Calculated properties

formula & space group & method & r2SCAN gap with the coupling [eV] \\
\hline
SbSi & C2/m & r2SCAN+SOC & 0.72 \\